Computed values

Within optB88-vdW, Nb10AgAu (C2/m) (remark: doubtful: it includes the strain energy of another functional's geometry) is found to have a Nb5Ag–Nb5Au mixing energy (Cmmm endmembers as reference) of -1.997 meV per atom.